{"formula": "wurtzite-type GaN with calcium substituted on 12.5% and hafnium on 12.5% of the cation sites", "case": "stress-free, Ga36Ca6Hf6N48 SQS supercell, one configuration", "xc": "HSE06", "remark": "the same calculation in r2SCAN+rVV10 missed its lab check", "optical permittivity perpendicular to c": 5.32, "optical permittivity along c": 5.47}